With ωB97X-D3(BJ), we obtain for gaseous N2H4 (name: hydrazine) a nitrogen–hydrogen bond length of 1.015 Å and a N–N distance of 1.426 Å. Calculations on gaseous N2H4⁺ (doublet, cation of: hydrazine) with ωB97X-D3(BJ) yield a nitrogen–hydrogen bond length of 1.013 Å and a N–N distance of 1.305 Å. With r2SCAN meta-GGA, we obtain for a vacant O site with NH introduced, located close to where amorphous SiO2 meets amorphous InGaZnO4 in model 2 (in the amorphous InGaZnO4, 0.5 Å away from interface 1) (remark: one site in one model; this method missed its lab check) a N-H bond length, charge state 0 of 1.019 Å, a harmonic-approximation N-H stretch wavenumber ν̃ at q = 0 of 3431 cm-1, an anharmonic N-H stretch vibration wavenumber, q = 0 of 3274 cm-1, a harmonic ν̃(N–D) for defect charge 0 of 2507 cm-1 and an anharmonic N-D stretch wavenumber at charge state 0 of 2423 cm-1. Calculations on an N dangling bond (backed by three Ga) with added H near the interface of SiO2 on the polar faces of GaN (1.1 Å from the SiO2/N-face GaN(000-1) interface (interface 2), on the GaN side) with r2SCAN meta-GGA (remark: one site in one model; this method missed its lab check) yield a N-H bond length, charge state 0 of 1.025 Å, a harmonic-approximation N-H stretch wavenumber ν̃ at q = 0 of 3370 cm-1, an anharmonic N-H stretch vibration wavenumber, q = 0 of 3214 cm-1, a harmonic ν̃(N–D) for defect charge 0 of 2463 cm-1 and an anharmonic N-D stretch wavenumber at charge state 0 of 2379 cm-1. Calculations on an N dangling bond (backed by three Ga) with added H near the interface of Al2O3 on GaN(0001) (1.3 Å into the GaN from interface 2, the N face, (000-1), of GaN against Al2O3) with r2SCAN meta-GGA (remark: one site in one model; this method missed its lab check) yield a N-H bond length, charge state 0 of 1.022 Å, a harmonic-approximation N-H stretch wavenumber ν̃ at q = 0 of 3415 cm-1, an anharmonic N-H stretch vibration wavenumber, q = 0 of 3266 cm-1, a harmonic ν̃(N–D) for defect charge 0 of 2496 cm-1 and an anharmonic N-D stretch wavenumber at charge state 0 of 2415 cm-1. Calculations on an N dangling bond (backed by two Si) with added H near the interface of SiO2 on Si3N4 (in the amorphous Si3N4, 4.4 Å away from interface 1) with r2SCAN meta-GGA (remark: one site in one model; this method missed its lab check) yield a N-H bond length, charge state 0 of 1.010 Å, a harmonic-approximation N-H stretch wavenumber ν̃ at q = 0 of 3587 cm-1, an anharmonic N-H stretch vibration wavenumber, q = 0 of 3448 cm-1, a harmonic ν̃(N–D) for defect charge 0 of 2621 cm-1 and an anharmonic N-D stretch wavenumber at charge state 0 of 2546 cm-1. With r2SCAN meta-GGA, we obtain for a near-interface N dangling-bond defect (N bonded to two Si) with additional H in Si4O5N2/Si(001) (in the amorphous Si4O5N2, 4.5 Å away from interface 2) (remark: one site in one model; this method missed its lab check) a N-H bond length, charge state 0 of 1.012 Å, a harmonic-approximation N-H stretch wavenumber ν̃ at q = 0 of 3558 cm-1, an anharmonic N-H stretch vibration wavenumber, q = 0 of 3417 cm-1, a harmonic ν̃(N–D) for defect charge 0 of 2600 cm-1 and an anharmonic N-D stretch wavenumber at charge state 0 of 2524 cm-1. With ωB97X-D3(BJ), we obtain for gaseous Hacnac (name: 4-methylamino-3-penten-2-one) a nitrogen–hydrogen bond length of 1.021 Å and a carbon–oxygen bond length of 1.243 Å. With r2SCAN meta-GGA, we obtain for an O vacancy with added NH near the interface of amorphous Al2O3 on bixbyite In2O3(001) (in the amorphous Al2O3, 0.1 Å away from interface 1) (remark: one site in one model; this method missed its lab check) a N-H bond length, charge state 0 of 1.012 Å, a harmonic-approximation N-H stretch wavenumber ν̃ at q = 0 of 3540 cm-1, an anharmonic N-H stretch vibration wavenumber, q = 0 of 3396 cm-1, a harmonic ν̃(N–D) for defect charge 0 of 2586 cm-1 and an anharmonic N-D stretch wavenumber at charge state 0 of 2509 cm-1. Calculations on gaseous 4-ClC6H4NH2 (name: 4-chloroaniline) with ωB97X-D3(BJ) yield a nitrogen–hydrogen bond length of 1.008 Å, a nitrogen–carbon bond length of 1.397 Å, a smallest carbon-carbon bond distance of 1.393 Å, a length of the longest carbon–carbon bond of 1.404 Å, a carbon–hydrogen bond length of 1.094 Å and a carbon–chlorine bond length of 1.736 Å. With r2SCAN meta-GGA, we obtain for a Si dangling bond (backed by two Ge and one Si) with added NH2 near the interface of HfO2/SiO2 on Si0.75Ge0.25(001) strained to Si (lower Si0.75Ge0.25 (001) face against SiO2, interface 4, 0.6 Å into Si0.75Ge0.25) (remark: one site in one model; the passivant also bonds to other atoms; this method missed its lab check) a N-H bond length, charge state 0 of 1.016 Å, a harmonic-approximation N-H stretch wavenumber ν̃ at q = 0 of 3489 cm-1, an anharmonic N-H stretch vibration wavenumber, q = 0 of 3342 cm-1, a harmonic ν̃(N–D) for defect charge 0 of 2549 cm-1 and an anharmonic N-D stretch wavenumber at charge state 0 of 2471 cm-1. With r2SCAN meta-GGA, we obtain for a near-interface N dangling-bond defect (N bonded to two Si) with additional H in Si3N4/Si(001) (distance from interface 2 into the Si: 0.1 Å) (remark: one site in one model; this method missed its lab check) a N-H bond length, charge state 0 of 1.013 Å, a harmonic-approximation N-H stretch wavenumber ν̃ at q = 0 of 3515 cm-1, an anharmonic N-H stretch vibration wavenumber, q = 0 of 3361 cm-1, a harmonic ν̃(N–D) for defect charge 0 of 2569 cm-1 and an anharmonic N-D stretch wavenumber at charge state 0 of 2486 cm-1. Calculations on gaseous 4-NCC6H4NH2⁺ (doublet, cation of: 4-aminobenzonitrile) with ωB97X-D3(BJ) yield a nitrogen–hydrogen bond length of 1.013 Å, a r_min(C–N bond) of 1.154 Å, a longest C–N bond length of 1.324 Å, a smallest carbon-carbon bond distance of 1.369 Å, a length of the longest carbon–carbon bond of 1.441 Å and a carbon–hydrogen bond length of 1.093 Å. Calculations on a Si dangling bond (backed by three Si, a centre of the Pb family) with added NH2 near the interface of model 3 of the SiO2/Si(001) interface (distance from interface 1 into the Si: 0.9 Å) with r2SCAN meta-GGA (remark: one site in one model; this method missed its lab check) yield a N-H bond length, charge state 0 of 1.011 Å, a harmonic-approximation N-H stretch wavenumber ν̃ at q = 0 of 3565 cm-1, an anharmonic N-H stretch vibration wavenumber, q = 0 of 3419 cm-1, a harmonic ν̃(N–D) for defect charge 0 of 2605 cm-1 and an anharmonic N-D stretch wavenumber at charge state 0 of 2527 cm-1. Calculations on gaseous 1,4-C6H4(NH2)2 (name: 1,4-diaminobenzene) with ωB97X-D3(BJ) yield a nitrogen–hydrogen bond length of 1.009 Å, a carbon–nitrogen bond length of 1.410 Å, a smallest carbon-carbon bond distance of 1.394 Å, a length of the longest carbon–carbon bond of 1.400 Å and a carbon–hydrogen bond length of 1.095 Å. With ωB97X-D3(BJ), we obtain for gaseous 4-MeOC6H4NH2⁺ (doublet, cation of: 4-methoxyaniline) a nitrogen–hydrogen bond length of 1.010 Å, a nitrogen–carbon bond length of 1.334 Å, a smallest carbon-carbon bond distance of 1.363 Å, a length of the longest carbon–carbon bond of 1.435 Å, a r_min(C–H bond) of 1.090 Å and a longest C–H bond length of 1.100 Å.